First-principles data

An isolated Ca solute atom in α-diniobium carbide (Pnma) was studied in LDA, where its heat of solution of Ca on Nb's site equals 2.84 eV, its heat of solution of Ca on Nb's site at saturation equals 2.84 eV and its change of volume by one atom of Ca on Nb's site equals 5.3 Å³.